Calculations on InHg in R-3m (biaxially strained by +2.4% in the (0001) plane, cell otherwise fixed) with r²SCAN (remark: doubtful: the k-mesh, or the interpolation on it, may be too coarse) yield a strain energy per atom of 5.658 meV per atom and an average in-plane stress (σ_xx + σ_yy)/2 (tensile > 0) of 1.344 GPa. Calculations on AlF3 in Pm-3m (biaxially strained by +2% in the (001) plane, cell otherwise fixed) with PET-MAD-S 1.6 (machine-learned potential) yield a strain energy per atom of 9.522 meV per atom and an average in-plane stress (σ_xx + σ_yy)/2 (tensile > 0) of 6.236 GPa. Calculations on TaLi2SbO6 in R3 (biaxially strained by +1% in the (0001) plane, cell otherwise fixed) with DFT-LDA yield a strain energy per atom of 1.634 meV per atom and an average in-plane stress (σ_xx + σ_yy)/2 (tensile > 0) of 3.104 GPa. With GGA-PBE, we obtain for AlGa6Sb7 in R3m (uniaxially strained by +2.4% along [0001], zero transverse strain) a strain energy per atom of 4.690 meV per atom and an applied uniaxial stress (σ > 0 for tension) of 2.151 GPa. With GGA-PBEsol, we obtain for Sn4SSe2Te in Pmm2 ((001) in-plane biaxial strain of +1%) a strain energy per atom of 1.468 meV per atom and an average in-plane stress (σ_xx + σ_yy)/2 (tensile > 0) of 0.989 GPa. Calculations on MoHfS4 in P-6m2 ((0001) in-plane biaxial strain of -1.5%) with PBE+D3(BJ) yield a strain energy per atom of 6.863 meV per atom and an average in-plane stress (σ_xx + σ_yy)/2 (tensile > 0) of -3.746 GPa. Calculations on Pt7NiGe2Si6 in Pm (+1.6% uniaxial strain along [100]) with SevenNet-0 (machine-learned potential) yield a strain energy per atom of 0.887 meV per atom and an applied uniaxial stress (σ > 0 for tension) of 1.157 GPa. With DFT-LDA, we obtain for Sc2AlBiO6 in R3 (+2% biaxial strain in the (0001) plane) a strain energy per atom of 9.664 meV per atom and an average in-plane stress (σ_xx + σ_yy)/2 (tensile > 0) of 7.191 GPa. With GFN1-xTB (tight binding), we obtain for a two-dimensional structure of ordered MoS0.5Se1.5 (biaxially strained in plane by -1.5%) a strain energy per atom of 4.493 meV per atom and an average in-plane stress σ_2D (+ tensile, − compressive) of -1.531 N/m. Calculations on C in Fd-3m ((001) in-plane biaxial strain of +1%) with CHGNet 0.3.0 (machine-learned potential) yield a strain energy per atom of 2.399 meV per atom and an average in-plane stress (σ_xx + σ_yy)/2 (tensile > 0) of 6.385 GPa. With PET-OMAD-S (machine-learned potential), we obtain for ordered Hf0.5Zr0.5N in C2/m (uniaxial [100] strain of +3%) a strain energy per atom of 8.419 meV per atom and an applied uniaxial stress (σ > 0 for tension) of 7.534 GPa. Calculations on GeSbSe in Pnna (+1.5% biaxial strain in the (001) plane) with PET-OMAD-S+D3(BJ) (machine-learned potential) yield a strain energy per atom of 2.084 meV per atom and an average in-plane stress (σ_xx + σ_yy)/2 (tensile > 0) of 0.774 GPa. Calculations on TiLa2CaO6 in P2_1/c (uniaxial [010] strain of -1.5%) with GGA-PBEsol yield a strain energy per atom of 1.438 meV per atom and an applied uniaxial stress (σ > 0 for tension) of -2.179 GPa. With GGA-PBE, we obtain for Zr2SnSiO8 in I-4m2 (-1% biaxial strain in the (001) plane) a strain energy per atom of 2.655 meV per atom and an average in-plane stress (σ_xx + σ_yy)/2 (tensile > 0) of -3.172 GPa. Calculations on Si2GeO6 in C222 ((100) in-plane biaxial strain of -1.5%) with CHGNet 0.3.0 (machine-learned potential) yield a strain energy per atom of 3.204 meV per atom and an average in-plane stress (σ_xx + σ_yy)/2 (tensile > 0) of -2.210 GPa. Calculations on SnZn2GeO6 in R3 ((0001) in-plane biaxial strain of +2%) with GGA-PBE yield a strain energy per atom of 9.561 meV per atom and an average in-plane stress (σ_xx + σ_yy)/2 (tensile > 0) of 6.953 GPa.